Simulation summary

Calculations on BiAuCa [#216] with GGA-PBEsol yield a shear modulus of 28 GPa and a Young's modulus of 72 GPa.
With r²SCAN+rVV10, we obtain for Cd₅Se₄S [#156] a r2SCAN phonon thermal conductivity in the a direction at room temperature from Boltzmann transport theory of 4.78 W/mK, a phonon thermal conductivity along b at room temperature from r²SCAN Boltzmann transport calculations of 4.78 W/mK, a lattice thermal conductivity along the c axis at room temperature (BTE, r2SCAN) of 3.84 W/mK, a κ-weighted median phonon MFP (r2SCAN, BTE, 300 K) of 94.0 nm, a directionally averaged lattice thermal conductivity κl at room temperature for a monoisotopic composition (Peierls–Boltzmann equation, r2SCAN) of 4.56 W/mK and a 4ph share of heat-carrying phonon scattering at room temperature in vdW-corrected r2SCAN of 40.7 %.
With r²SCAN+rVV10, we obtain for Cd₃AgCl₈ [#12] an average volume per atom of 24.3 Å^3/atom.
Experiment gives GaSe (phase not stated) a hole mass of 0.5 m_e (density-of-states, approximate value, p-type, Hall constant). Calculations on gamma′-gallium selenide with a calculation of effective masses (r²SCAN on HSE06+D3's structure, without spin-orbit coupling) yield an energy separation between the CBM and the opposite-spin conduction band edge of 0.00 eV, an energy of the next band above the CBM at the same k-point, relative to the CBM of 1.36 eV, a smallest energy separation to the next band among states near the valence band maximum of 1.38 eV, an effective hole mass mh* along the direction of smallest mass of 0.13 m₀, a largest principal effective mass of holes of 1.29 m₀ and an absolute VBM offset between spin channels of 0.00 eV.
With GGA-PBEsol, we obtain for TaCoB2 [Pnma] a crystal density of 11.65 g/cc, an E_compound − E_competing phases of 13 meV per atom and a total DOS at the Fermi energy of 0.38 per eV per atom.
Calculations on CdIn4Sb4Se [R3m] with Meep, on r²SCAN+rVV10 with the gap of HSE06 yield an extinction ratio of the wire grid at 193 nm of 13.1 dB and a TM transmittance of the wire-grid polarizer at 193 nm of 29 %.
With HSE06 with spin-orbit coupling, on the junction's k-mesh, we obtain for Cu₅RbSe₃ [#51] a calculated energy gap Eg of the crystal forming the junction (spin-orbit interaction included) of 0.82 eV.
With Eliashberg theory (on r²SCAN's linear response, with PBEsol's spin-orbit correction), we obtain for BiSc₂Se [#194] (spin-orbit: if heavy) a superconducting Tc within the isotropic approximation to Eliashberg theory of 0.0 K, an anisotropic Eliashberg Tc (r2SCAN, with any spin-orbit correction) of 0.0 K, a λe-ph of 0.29, a logarithmic average phonon frequency ω_log in r2SCAN, including any spin-orbit correction of 17.9 meV, a Sommerfeld constant from r2SCAN with any spin-orbit coupling correction included of 6.89 mJ/(mol K²) and an electron–phonon coupling constant times mean square phonon energy (r2SCAN, including any spin–orbit correction) of 118 meV².
Calculations on WBi₆O₁₂ [#148] with HSE yield a calculated direct gap Eg^dir of 3.76 eV, a crystal density of 9.06 g/cc and an E_compound − E_competing phases of 13 meV per atom.
With r²SCAN, we obtain for In₃Ce₂Ge₃ [#1] (remark: the magnetic order is undecided) a magnetic moment per atom of 0.00 μ_B/atom.
Calculations on Ta₂CaB₆ [#71] with r²SCAN yield a formation energy of -0.52 eV/atom.
Calculations on ZnPdF6 [R-3] (temperature: 300) with Boltzmann equation in PBEsol yield an isotropic average of κph at room temperature from the Peierls-Boltzmann equation at the PBEsol level of 6.08 W/mK, a lattice thermal conductivity along the least conductive direction at room temperature (BTE, PBEsol) of 5.36 W/mK, a lattice thermal conductivity anisotropy κ_max/κ_min at room temperature (PBEsol, BTE) of 1.41, an average fractional linewidth Γ/ω at room temperature from the phonon BTE with PBEsol force constants of 3.20 % and an interband tunnelling share of κ_lat at room temperature (Boltzmann equation, PBEsol functional) of 5.00 %.
Calculations on Th2Cu7Al3 [P2/m] with r²SCAN yield a crystal density of 8.52 g/cc, an E_compound − E_competing phases of -1 meV per atom, an energy of cohesion of 4.52 eV/atom and a total DOS at the Fermi energy of 0.47 per eV per atom.
Calculations on the (100) facet of Rh₂MgS₄ [#227] (same facet, different termination) with r²SCAN (remark: may be polar) yield a surface formation energy of 1.05 J/m².
With r²SCAN, we obtain for the (130) facet of Pd₅Te₆ [#12] (remark: perhaps lowered by a distortion) a surface formation energy of 0.33 J/m².
Calculations on LuNiO3 [P21/c] with r²SCAN+U yield a K0 of 201 GPa.
With r²SCAN, we obtain for Zn₂NiTi₃ [#99] (remark: the magnetic order is undecided) a magnetic moment per atom of 0.00 μ_B/atom.
With r²SCAN, we obtain for the (10-11) facet of VK₂Te₃O₁₂ [#166] a valence band maximum below the vacuum level of 4.56 eV.
Calculations on pyroxene CoCaGe₂O₆ with HSE06, on the structure from r²SCAN+U yield an electronic dielectric constant of 3.37.
Calculations on AlLa₃Se₆ [#36] with HSE06+D3 yield a magnetic moment per atom of 0.00 μ_B/atom.
With r²SCAN+U, we obtain for Li4Mn2Ti3V3O16 [P1] a min. optical phonon freq. of 67 cm-1.
With G0W0@r²SCAN, we obtain for Al₃Ac [#194] a hot-electron lifetime at 2 eV (G0W0) of 12.6 fs, an electron inelastic mean free path λ at 2 eV in the G0W0 approximation of 7.5 nm, an electron inelastic mean free path λ at 5 eV in the G0W0 approximation of 1.4 nm, a quasihole lifetime at 2 eV from one-shot GW of 5.6 fs and a hole IMFP at 2 eV (G0W0) of 2.8 nm.
With HSE, we obtain for Ga₄CdSb₄Se [#160] a Nv*K* (electrons, HSE06) of 0.8, a HSE06 conduction-band effective mass in the light-mass direction of 0.05 m₀, a largest principal electron effective mass (HSE06) of 0.06 m₀, a HSE06 minimum direct CB1–CB2 splitting near the CBM of 0.21 eV, an assured electron complexity factor (HSE06) of 0.8 and an assured conduction-band density of states effective mass at the HSE06 level of 0.05 m₀.
With r²SCAN, we obtain for In₄Ag₅K₂ [#69] an average volume per atom of 25.6 Å^3/atom.
Calculations on the (11-23) facet of manganese orthotellurate (Mn₃TeO₆) [#148] with r²SCAN (remark: may be polar) yield a surface formation energy of 0.67 J/m².
Calculations on PtCd₆O₈ [#225] (temperature: 300) with Boltzmann equation in PET-MAD, on a structure that the potential relaxed and DFT didn't yield a mean lattice thermal conductivity κL at room temperature (BTE, machine learning potential) of 5.73 W/mK, a κph at room temperature along the most thermally conductive direction, from the BTE using a machine learning potential (MLP) of 5.73 W/mK, a smallest principal value of the MLIP-based BTE lattice thermal conductivity tensor at room temperature of 5.73 W/mK, a κL anisotropy (max/min) at room temperature from the phonon BTE with an ML potential of 1.00, an average lattice thermal conductivity without isotope scattering at room temperature from the Boltzmann transport equation with a machine-learned interatomic potential of 5.79 W/mK and a mean frequency-normalised phonon linewidth at room temperature from MLIP-based Boltzmann transport of 3.73 %.
With r²SCAN, we obtain for AgTe₂ [#205] an average volume per atom of 28.8 Å^3/atom.
With Boltzmann transport with scattering in proportion to the density of states (r²SCAN's bands fitted to HSE06's, with spin-orbit coupling), we obtain for ScSb3Te6 [R-3m] (temperature: 900, bands: hse06, doping: 19) a S (ne = 10¹⁹ cm⁻³, T = 900 K, τ⁻¹ ∝ DOS) of -382 μV/K and a thermopower at 900 K for 10¹⁹ cm⁻³ hole doping with a scattering rate proportional to the density of states of 393 μV/K.
With Boltzmann equation in r²SCAN, we obtain for ternary skutterudite Rh₂Ge₃S₃ a wave-like tunneling fraction of the lattice thermal conductivity at room temperature from the Boltzmann transport equation with r2SCAN of 2.00 %, a ratio of maximum to minimum directional lattice thermal conductivity at room temperature from the Boltzmann transport equation with the r2SCAN functional of 1.02, a smallest principal value of the lattice thermal conductivity tensor at room temperature from the Boltzmann transport equation with r²SCAN of 12.36 W/mK, a r2SCAN BTE mode-averaged phonon linewidth normalized by frequency at room temperature of 0.60 % and a BTE-calculated mean phonon thermal conductivity κph at room temperature using the r²SCAN functional of 12.46 W/mK.
Calculations on the (001) facet of HoS₂H [#11] with r²SCAN (remark: 4f levels left out) yield a valence band maximum below the vacuum level of 6.52 eV.
Calculations on the (201) facet of Cu₄CaP₂ [#136] with r²SCAN yield a surface formation energy of 1.11 J/m².
Calculations on Ca2AgGaTe4 [I-42m] with HSE06 with spin-orbit coupling yield a calculated electronic band gap of 1.93 eV.